Computed values

Calculations on the point defect C(N) (site 4 of 4) in ordered Hf1.5Zr1.5N2O3 (Cm) (1 of 8 replaced) with MACE-MPA-0 (machine-learned potential) yield a substitutional energy of 3.34 eV. With r2SCAN meta-GGA, we obtain for Bi substituting for Te (next to 3 Cd and 1 Mg) in MgCdTe2 (P3m1) (1 in 18) a substitutional energy of 2.31 eV. Calculations on the point defect Si(Ga) (site 1 of 2) in defect chalcopyrite zinc gallium sulfide (I-4) (1 of 10 replaced) with r2SCAN meta-GGA yield a substitutional energy of 2.49 eV. With optB88-vdW, we obtain for the point defect B(C) in Si7C (P-1) (1 of 4 replaced) (remark: doubtful: it includes the strain energy of another functional's geometry) a substitutional energy of -0.71 eV. Calculations on the point defect Mo(Hf) (next to 6 N) in Hf2NbCN2 (P3m1) (1 of 8 replaced) with PET-OMat-S (machine-learned potential) yield a substitutional energy of 3.04 eV. With PBE+D3(BJ), we obtain for the point defect N(S) in ordered MoS0.5Se1.5 (P3m1) (1 of 4 replaced) a substitutional energy of 1.90 eV. With MACE-MPA-0+D3(BJ) (machine-learned potential), we obtain for the point defect C(N) (site 7 of 8) in ordered Ge1.5Si1.5N4 (Pm) (1 of 16 replaced) a substitutional energy of 2.72 eV. With DFT (PBE), we obtain for the point defect Hf(Sc) in fcc scandium (1 of 27 replaced) (remark: doubtful: it includes the strain energy of another functional's geometry) a substitutional energy of 0.07 eV. With PET-OMat-S (machine-learned potential), we obtain for Te substituting for As (next to 2 Al and 2 Ga) in AlGaAs2 (I-4m2) (1 in 16) a substitutional energy of 0.44 eV. Calculations on the point defect Sb(W) in NbWSe4 (P-6m2) (1 of 4 replaced) with r2SCAN+rVV10 (remark: doubtful: the cells may differ in a second way, such as a distortion that only some of them made, so their differences needn't come from the stated change) yield a substitutional energy of 3.63 eV. Calculations on As substituting for Si (9-fold site) in Ta5Si3 (Fmmm) (1 in 12) with DFT (PBE) (remark: doubtful: it includes the strain energy of another functional's geometry) yield a substitutional energy of 1.08 eV. With optB88-vdW, we obtain for In substituting for Zn in CdHgZnS3 (P3m1) (under +2% of biaxial strain in the (0001) plane (on the ordered crystal's own axes), 1 in 4) a substitutional energy of 0.72 eV.